First-principles data

With rev-vdW-DF2, we obtain for Al(CH3CH(CH2)CH3)2(dmap) adsorbed on Al/Cu-terminated η2-CuAl(001) (axes b < c < a) (dmap: 1-dimethylamino-2-propoxide) an Al–O bond length in the adsorbate of 1.91 Å, a C–O bond length in the adsorbate of 1.45 Å and a longest C-N bond length in the adsorbate of 1.50 Å.